## single Mo adatom on the Ta(110) surface
transition-state theory on RPBE with r2SCAN+rVV10's prefactor results
remark: the same calculation in r2SCAN+rVV10 missed its lab check on barriers
single-path hopping rate in the most favorable direction at 25 °C: 140 s⁻¹
single-path hopping rate in the most favorable direction at 100 °C: 16000 s⁻¹
single-path hopping rate in the most favorable direction at 250 °C: 3.8e+06 s⁻¹
single-path hopping rate in the most favorable direction at 400 °C: 7.7e+07 s⁻¹